Calculations on Al3B3P4As2 (space group P3m1, no. 156) with PBEsol yield a lowest zone-centre optic mode frequency (negative when imaginary) of 54.84 cm^-1. Calculations on Mg2SnHgSe4 (space group C2/m, no. 12) with PET-OMat-S+D3(BJ) (machine-learned potential) yield a lowest zone-centre optic mode frequency (negative when imaginary) of 43.67 cm^-1.